| formula | symmetry | functional | result | expt. |
|---|---|---|---|---|
| AlSiTe₃ | P-31m | HSE06 | theoretical min. direct gap 1.86 eV; theoretical band gap in the presence of spin-orbit coupling 1.46 eV | - |
| LiCu₃TiS₄ | P-43m | HSE06 | theoretical min. direct gap 3.05 eV; D_calc 3.69 g/cc; energy relative to competing phases -43 meV atom⁻¹ | - |
| 2H-SiC | P63mc | HSE06+D3 | theoretical min. direct gap 5.11 eV; D_calc 3.31 g/cc | density 3.18 g/cm³ (α (2H), single crystal, whiskers); SiC (3C, F-43m): smallest direct gap 5.8 eV (X5v-X1c critical point transition, assigned with band calculation, reflectivity) |
| Li₅ScF₈ | P4₃32 | HSE06 | theoretical min. direct gap 9.19 eV | - |
| Ag₄TeO₅ | C2/c | HSE06 | theoretical min. direct gap 0.94 eV | - |
| SrMgMo₆S₈ | P1 | HSE06 | theoretical min. direct gap 2.11 eV; theoretical band gap in the presence of spin-orbit coupling 2.06 eV | - |
| La₇Cu₈RhO₁₆ | P-1 | r²SCANh | theoretical min. direct gap 2.63 eV; D_calc 5.58 g/cc; energy relative to competing phases 52 meV atom⁻¹ | - |
| Pb₂TiO₆ | Pbcn | HSE06 | theoretical min. direct gap 2.15 eV | - |
| KBaCdPTe | Cmc2₁ | HSE06 | theoretical min. direct gap 1.57 eV | - |
| Ni₆In₂O₉ | R-3 | r²SCAN+U | theoretical min. direct gap 2.42 eV | - |
| CsAlMo₂O₈ | P-3m1 | HSE06 | theoretical min. direct gap 5.43 eV | - |
| ordered Cd₀.₅Zn₀.₅S | Pmc2₁ | HSE06 | theoretical min. direct gap 2.66 eV; theoretical band gap in the presence of spin-orbit coupling 2.65 eV | - |
| CaLaAl2O5F | Cmc21 | r2SCAN | theoretical min. direct gap 4.76 eV | - |
| KCu2PO4 | I4/mcm | HSE06 | theoretical min. direct gap 3.59 eV; D_calc 3.23 g/cc; energy relative to competing phases 43 meV atom⁻¹ | - |
| Gd10Lu3Sc3O24 | R3 | HSE06 | theoretical min. direct gap 5.08 eV; theoretical band gap in the presence of spin-orbit coupling 4.95 eV | - |
| Ba2GaNbO6 | P-3m1 | HSE06 | theoretical min. direct gap 4.59 eV; theoretical band gap in the presence of spin-orbit coupling 4.58 eV | - |